First-principles data

RhK₂O₂F in P-3m1
functional: DFT-PBEsol
static dielectric constant: 8

ZnAg₂SiS₂TeSe in P1
functional: DFT-PBEsol
remark: doubtful
static dielectric constant: 11

InKC₂O₆ in R-3, under biaxial strain of +1.6% in the (0001) plane, other dimensions fixed
functional: DFT-r2SCAN
static dielectric constant: 7

V₂SrO₆ in C2/m
functional: DFT-PBEsol
static dielectric constant: 11

alpha-Mg₂C₃, (001) biaxial strain, ε = -2.4%
functional: DFT-PBEsol
static dielectric constant: 10

CdZnBe₂S₄ in Pm, lattice parameters set to Be₂ZnCdSe₄ values
functional: DFT-PBEsol
static dielectric constant: 11

ZnAlBO4 in I-4, -1.6% biaxial strain in the (001) plane
functional: r2SCAN+D4
static dielectric constant: 7

Be₅SSe₄ in R3m
functional: DFT-PBEsol
static dielectric constant: 8

RbBa2AgBr6 in R3
functional: DFT-PBEsol
static dielectric constant: 7

BaMg2As2O8 in R-3
functional: DFT-PBEsol
static dielectric constant: 12

HgNa₂S₂ in I4/mmm, lattice parameters set to Na₂HgSe₂ values
functional: DFT-PBEsol
static dielectric constant: 9

HfZnO₃ in R3c
functional: DFT-PBEsol
static dielectric constant: 30

Cd2SeTe in I-42d
functional: DFT-r2SCAN
remark: doubtful
static dielectric constant: 11

Mg₃RbCsSiAs₄ in P2, sheared by +4.5% between the [010] and [100] axes
functional: DFT-r2SCAN
static dielectric constant: 12

MgBiSe2Br in C2/m
functional: DFT-PBEsol
static dielectric constant: 24

RhZrP in F-43m
functional: DFT-PBEsol
static dielectric constant: 22